Hf₂Si₂O₅N₂ in the amorphous state, reaction Si-O + NH3 → Si-NH2 + H-O of one molecule with one Si-O bond, at one 1.59 Å bond picked as typical, with the attacked Si bonded to 4 O, and the leaving O to 1 Si and 1 Hf at an angle of 129° to the bond, with the molecule beside it, before it reacts; r2SCAN+rVV10 (remark: a learned potential made the glass; other bonds change too); Bader effective charge of the Si being attacked: 3.23 e; Bader charge of the leaving oxygen: -1.50 e; AIM charge on the nitrogen atom from the reactant molecule: -1.28 e; net atomic charge of the transferred H from Bader analysis: 0.43 e
SiOₓ (amorphous, x = 1.75, cell formula Si₄₀O₇₀), reaction Si-Si + H2 → Si-H + H-Si of one molecule with one Si-Si bond, at one 2.37 Å bond picked for a low transition state and for a low product, with the attacked Si bonded to 3 O and 1 Si, and the leaving Si to 3 O and 1 Si at angles of 107°, 110° and 112° to the bond, before the molecule comes; r2SCAN+rVV10 (remark: the glass is a bond-switching model); Bader effective charge of the Si being attacked: 2.45 e; Bader charge of the leaving silicon: 2.54 e
borophosphosilicate glass with a 3:2:14 molar ratio of boron to phosphorus to silicon (model composition Si₂₈B₆P₄O₇₅), reaction Si-O + CH3OH → Si-OCH3 + H-O of one molecule with one Si-O bond, at one 1.6 Å bond picked as typical, with the attacked Si bonded to 4 O, and the leaving O to 2 Si at an angle of 138° to the bond, with the molecule beside it, before it reacts; r2SCAN+rVV10 (remark: the glass is a bond-switching model); Bader effective charge of the Si being attacked: 3.26 e; Bader charge of the leaving oxygen: -1.63 e; AIM charge on the oxygen atom from the reactant molecule: -1.20 e; net atomic charge of the transferred H from Bader analysis: 0.64 e
a-SiC:H (42 at.% H, Si₄₀C₄₄H₆₀), reaction Si-Si + H2S → Si-SH + H-Si of one molecule with one Si-Si bond, at one 2.4 Å bond picked for a low transition state, with the attacked Si bonded to 3 C and 1 Si, and the leaving Si to 3 C and 1 Si at angles of 96°, 101° and 118° to the bond, at the transition state; r2SCAN+rVV10 (remark: the glass is a bond-switching model; other bonds change too); Bader effective charge of the Si being attacked: 2.62 e; Bader charge of the leaving silicon: 2.39 e; AIM charge on the sulfur atom from the reactant molecule: -0.41 e; net atomic charge of the transferred H from Bader analysis: -0.53 e